An O atom (bonded to 2 In, 1 Ga and 1 Zn; 3.21 Å from the defect) at interstitial H (charge -1; as a hydroxyl; nearest metals Zn at 2.6 Å, In at 2.7 Å, In at 2.7 Å, Ga at 3.0 Å and Ga at 3.3 Å) in reduced-density amorphous InGaZnO4 (ρ = 5.24 g cm⁻³) was studied in DFT-r2SCAN (remark: such values missed their lab check; a learned potential made the glass; metals trap two of the electrons, and in HSE06 such forms are almost never as stable as charge +1; includes a lasting rearrangement of the glass), where its C_Q(¹⁷O) equals 3.83 MHz and its η (EFG) equals 0.19.